First-principles data

## IrRh<sub>3</sub> (Pm-3m), cobalt atom occupying a rhodium lattice site, 1 in 24
HISS results
density of states within about 0.4 eV of the Fermi level: 0.690 states/eV per atom
spin polarisation near the Fermi level: 3.15 %
net spin moment of the cell: 0.589 μB
largest spin moment on one atom: 2.526 μB